Simulation summary

Calculations on BeCuGaSe3 (Cm, monoclinic) with r²SCAN yield a net moment of 0.0 μB per atom.
Calculations on MoO4Sn (I4_1md, tetragonal) with r2SCAN+U yield an energy of formation of -2.0 eV per atom.
With HSE, we obtain for Bi4Fe2O9 (C2, monoclinic) a computed band gap of 2.9 eV.
With r2SCAN+rVV10, we obtain for GaHfSbO6 (Pna21) (no spin) an energy of formation of -2.5 eV per atom.
Calculations on BaO3Zn2 (Immm, orthorhombic) (spin polarization neglected) with r²SCAN yield a density of 6.59 g/cm³ and a cohesive energy of 4.28 eV/atom.
Experiment gives Fe2O3 (rhombohedral, R-3c) a density of 5.2749 g/cm³ (300 K). With r2SCAN+U, we obtain for Fe2O3 (P-1, triclinic) a density of 4.84 g/cm³ and an energy above competing phases of 37 meV/atom.
Calculations on BiMoO3 (P1, triclinic) with r2SCAN+rVV10 yield a volume of 15 Å³ per atom.
Calculations on AsCo3P (Pnma, orthorhombic) with r2SCAN+rVV10 yield a density of 7.30 g/cm³, an energy above competing phases of 186 meV/atom, a cohesive energy of 4.50 eV/atom and a states at Fermi level of 0.63 per eV per atom.
With r²SCAN, we obtain for O5Rh2Zn (Pnma, orthorhombic) a density of 6.78 g/cm³, an energy above competing phases of 61 meV/atom, a cohesive energy of 4.38 eV/atom and a states at Fermi level of 0.25 per eV per atom.
Calculations on Mg3Mn2N4 (R-3m, rhombohedral) with r²SCAN yield a volume of 10 Å³ per atom.
With GW (G0W0 from HSE06), we obtain for Na6Cd2O2(O2)3 (R3m) a computed band gap of 2.9 eV.
With r²SCAN, we obtain for Cu2Mn(001) (C2/m, monoclinic) a surface energy of 1.6 J/m².